With DFT (r2SCAN), we obtain for Sc2Ru3RhAl4 in Amm2 a net magnetic moment μ of 0.00 μB/atom.
Calculations on LiPa2TaO8 in P-42m with DFT (r2SCAN) yield a net magnetic moment μ of 0.00 μB/atom.
With DFT (r2SCAN), we obtain for molybdenum trioxide in P4/nmm, No. 129 a net magnetic moment μ of 0.00 μB/atom.
With DFT (r2SCAN), we obtain for TcSi₂₃O₄₄(BO₃) in P1, No. 1 (remark: the magnetic order is undecided) a net magnetic moment μ of 0.06 μB/atom.